[DFT (PBEsol)] barium zinc oxysulfide (space group P3m1, no. 156), (11-20) surface, 6.0 Å thick film: E_vac − E_VBM = 4.5 eV
[HSEsol] MgSc2Au4In, (11-20) thin film, approximately 12 Å thick, {110} in cubic notation, with aluminum replacing the outermost indium: computed band gap = 0.0 eV
[hybrid DFT (HSE06)] Fe3Co2NiGe3 (space group Amm2) (remark: doubtful: it includes the strain energy of another functional's geometry): ΔEf = -0.1 eV/atom
[PBEsol+SOC] Pt3Al (space group I4/mcm): electronic density of states near the Fermi level (within about 0.4 eV) = 0.543 states/eV per atom
[EAM (force field)] AgCu9 (space group Pmmm, no. 47): Voigt–Reuss–Hill shear modulus = 42.69 GPa, E_VRH = 116.0 GPa, VRH Poisson's ratio = 0.358, polycrystalline longitudinal elastic wave velocity vl = 4.618 km s⁻¹, transverse elastic wave velocity in the polycrystal = 2.169 km s⁻¹, θD from the mean sound velocity = 313.7 K
[B1WC] Pb3CdSn3Te7 (space group P1, no. 1), neutral tellurium-on-lead antisite defect (site 2 of 3), 28-atom simulation cell: computed width of the largest electronic gap close to EF = 0.694 eV, computed energy gap between occupied and unoccupied states = 0.694 eV
[DFT (PBEsol)] HfNbInC (space group P-3m1, no. 164) (remark: without LO-TO splitting): top zone-centre optical mode = 632 1/cm
[DFT-LDA] ScMnGe (space group P4/nmm, no. 129), (001) surface, 13.4 Å thick film: net magnetization = 0.7 μB/atom
[TM] MgCd4S3Te2 (space group I-4m2, no. 119), (100) surface, 6.5 Å thick film (remark: doubtful: it includes the strain energy of another functional's geometry): specific surface energy = 0.4 J m-2
[r2SCAN+rVV10] MgTi4N5 (space group Immm, no. 71), (010) surface, 8.4 Å thick film: specific surface energy = 1.6 J m-2
[DFT (r2SCAN)] Sc3Cu2Ga9 (space group Immm), Y substituting for Sc (next to 12 Ga), 11.1% Y: electronic density of states near the Fermi level (within about 0.4 eV) = 0.324 states/eV per atom
[HSE12s] Nb4AlC2As (space group P-6m2, no. 187), (11-20) surface, 8.0 Å thick film: electronic density of states near the Fermi level (within about 0.2 eV) = 0.507 states/eV per atom
[r2SCAN+SOC] SrCuP (space group P-6m2, no. 187), (11-20) surface, 10.1 Å thick film: E_vac − E_VBM = 3.2 eV
[MS0] Nb5Ga4 (space group P63/mcm, no. 193), indium substitutional on gallium (9-fold site), 1-in-16 replacement: electronic density of states near the Fermi level (within about 0.4 eV) = 0.470 states/eV per atom
[DFT (r2SCAN)] KTl (space group Cmce, no. 64), neutral potassium vacancy (next to 6 K and 4 Tl), 24-atom simulation cell: average outward displacement of the defect's nearest neighbors = -0.068 Å, largest host-atom relaxation distance = 0.310 Å
[HISS] MgBi2Te4, sheet: CBM depth below vacuum = 4.0 eV
[DFT (PBEsol)] NbAsO5 (space group P4/n), (100) surface, 13.2 Å film: E_vac − E_VBM = 7.9 eV
[v2-sregTM] Sc4ZrAg5 (space group P4/mmm, no. 123), (110) surface, 9.5 Å thick film: computed band gap = 0.0 eV
[hybrid DFT (HSE06)] stannite-type copper zinc germanium sulfide, scandium substitutional on copper, 1-in-8 replacement (remark: doubtful: it includes the strain energy of another functional's geometry): substitution energy E_sub = -0.2 eV
[DFT (PBEsol)] Nb5W3 (space group P4/mmm): incompressibility = 228 GPa
[hybrid DFT (HSE06)] YScGa (space group Pnma), (100) surface, 7.6 Å film (remark: doubtful: the gap is so narrow that the bands may be crossed or inverted): computed band gap = 0.1 eV
[DFT (r2SCAN)] La4Co2SiGe3 (space group Cm, no. 8): volume = 23 Å^3/atom
[HSE12] TaPt14Cu (space group P4/mmm, no. 123), aluminum substitutional on platinum (site 5 of 5), dopant: Al, 7.14%: electronic density of states near the Fermi level (within about 0.4 eV) = 0.495 states/eV per atom
[r2SCAN+D3(BJ)] Zr2VSe6 (space group R-3, no. 148), atomically thin sheet, 1 ML: cleavage energy Ecl = 0.4 J m-2